Task: estimate the r2SCAN+rVV10 result for the Cd(OH)F (10-10) surface (space group P6_3mc, No. 186) (remark: a learned potential puts a cut that couldn't be used 0.06 J/m² lower; the crystal distorts in a learned potential).
Answer: semi-local DFT electron affinity (EA) 4.23 eV and ionisation potential from a semi-local functional 6.81 eV

Task: estimate the r2SCAN meta-GGA result for the LiBaAl3N4 (01-1) surface (space group P-1, No. 2) (remark: about 1.3 eV more on a face of like energy).
Answer: semi-local DFT electron affinity (EA) -0.38 eV and ionisation potential from a semi-local functional 2.61 eV

Q: What does r2SCAN+rVV10 give for the (001) surface of Li6Nb5WOF35 (space group P1)?
A: The semi-local DFT electron affinity (EA) is 6.74 eV and the ionisation potential from a semi-local functional is 8.69 eV.

Task: estimate the r2SCAN+rVV10 result for the Mg9Zn2O10(OH)F (001) surface (space group P2_1/m, No. 11).
Answer: semi-local DFT electron affinity (EA) 0.57 eV and ionisation potential from a semi-local functional 4.66 eV

Q: What does r2SCAN+rVV10 give for the (001) surface of Al4B6O15 (space group P21)?
A: The semi-local DFT electron affinity (EA) is 3.55 eV and the ionisation potential from a semi-local functional is 9.22 eV.

Q: What does r2SCAN meta-GGA give for the monoclinic LaTaO4 (100) surface?
A: The semi-local DFT electron affinity (EA) is 2.25 eV and the ionisation potential from a semi-local functional is 6.22 eV.

Q: What does r2SCAN+rVV10 give for the Ga3BN4 (010) surface (space group Cm, No. 8) (remark: the crystal distorts in a learned potential)?
A: The semi-local DFT electron affinity (EA) is 2.76 eV and the ionisation potential from a semi-local functional is 5.52 eV.

Q: What does r2SCAN+rVV10 give for the (100) surface of Al4Ge3Sb4SiO24 (space group Cmm2)?
A: The semi-local DFT electron affinity (EA) is 5.36 eV and the ionisation potential from a semi-local functional is 8.25 eV.

Task: estimate the r2SCAN+rVV10 result for the (010) surface of Ta2WMo2O14 (space group Pmn21).
Answer: semi-local DFT electron affinity (EA) 6.12 eV and ionisation potential from a semi-local functional 8.03 eV

Q: What does r2SCAN+rVV10 give for the Cs2Te (001) surface (space group Pnma, No. 62) (remark: edges about 0.7 eV deeper on a face of like energy)?
A: The semi-local DFT electron affinity (EA) is 0.65 eV and the ionisation potential from a semi-local functional is 3.01 eV.
In the lab, Cs2Te (Pnma) shows an electron affinity of 0.2 eV and an ionisation energy of 3.5 eV (photoemission threshold).

Q: What does r2SCAN+rVV10 give for the (001) surface of Li4HgCdSn2S8 (space group P-42m)?
A: The semi-local DFT electron affinity (EA) is 3.10 eV and the ionisation potential from a semi-local functional is 5.18 eV.

Task: estimate the r2SCAN+rVV10 result for the (110) surface of CaPb2MgTe2O12 (space group I41md).
Answer: semi-local DFT electron affinity (EA) 7.14 eV and ionisation potential from a semi-local functional 7.94 eV